DFT results

At the RPBE//rev-vdW-DF2 level, the reaction HCl* → Cl* + H* on Ru(0001) precovered with 6.9 Cl per nm² (1.02 nm² cell) (remark: any barrier to entering the layer is left out; the saddle is mainly another motion than the bond's breaking) shows an energy of the activated complex relative to the reactant in the gas phase of 0.85 eV.
At the PBEsol level, the band of the C-C stretch of CH3 bonded to C (mixed with the rock of CH3 bonded to C; skeletal bend at S bonded to C and two Hf; the higher in wavenumber of 2 such; one mode per cell) at the reacting site after the step OH* + EtSH → SEt* + H2O on (-111) facet of monoclinic HfO2 hydroxylated to 2.3 terminal and 2.3 bridging OH sites per nm² (computational cell 1.3 nm² in area) (remark: the product may have lower forms) shows a mean bond length ⟨r⟩ of the stretching bonds of 1.515 Å.
According to RPBE//r²SCAN+rVV10, the reaction O(g) → O(surface) on Ge(100)-(2×1)-Cl with Cl–Ge–Ge–Cl dimers, after uptake of 18.8 O per nm² (periodic surface cell, 1.28 nm² in area) (remark: r2SCAN+rVV10 missed its lab check on metals; a rebuilt layer, which a real surface needn't reach) has a mean energy change of the reaction on going from zero to this coverage of -4.94 eV.
At the ωB97M-V//ωB97X-D3(BJ) level, gaseous PdCp2 (name: bis(cyclopentadienyl)palladium) (remark: not checked against measurements; spin-contaminated; lacks the spin-orbit correction) shows a vertical photodetachment energy of the anion in its rearranged form of 2.28 eV.
According to RPBE, KTaO3 (Pm-3m) (cubic perovskite structure, in shear on (001) along [110], other stresses relaxed) (remark: not checked against measurements; in r2SCAN an instability sets in before the peak) has an engineering shear strain at peak shear stress of 38.5 %.
According to transition-state theory on r²SCAN+rVV10, the reaction Ca-O + NH3 → Ca-NH2 + H-O of one molecule with one Ca-O bond in amorphous CaMgSi2O6 (at one 2.31 Å bond picked for a low transition state and for a low product, with the attacked Ca bonded to 6 O, and the leaving O to 1 Si and 2 Ca at angles of 108° and 132° to the bond) (remark: not checked against measurements; a learned potential made the glass; other bonds change too; includes the molecule's move from another atom, where it may react more easily; the attacked bond doesn't fully break; no tunnelling or back reaction) has a log10 of the pre-exponential factor in s⁻¹ at 25 °C, including the zero-point contribution of 14.5, a log10 of the pre-exponential factor in s⁻¹ at 400 °C, including the zero-point contribution of 13.8 and a log10 of the pre-exponential factor in s⁻¹ at 900 °C, including the zero-point contribution of 13.6.
According to r²SCAN on HSE06 geometries, Ag on Ga's site in zinc-blende GaAs (F-43m) (charge -1, spin 1/2, about C1 symmetry, nucleus: As with 4 Ga at 2.46 to 2.47 Å, 3.96 Å from the atom with the most spin) (remark: sensitive to the k-mesh) has a spin-up minus spin-down electron count in the atom's Voronoi cell of 0.041 electrons.
According to harmonic transition-state theory on rev-vdW-DF2, the surface reaction Rh(CH2CHCH2)(CO)2(ads) → Rh(CH2CHCH)(CO)2(ads) + H(ads) on Al/Rh-terminated RhAl(110) initially covered with C2H5 at 4.0 per nm² (slab area 1.01 × 10⁻¹⁴ cm² per cell) (remark: this method missed its lab check on clean surfaces' barriers; the barrier may be too high, as the path starts above the reactants' lowest state; the layer rearranges into a higher form than its reference, and a lower one may exist; may be too fast, as any rise to the separated fragments isn't counted) has a log10 γ (reaction probability per gas-phase collision with the surface, no blocking by the layer, 300 °C) of 0.0.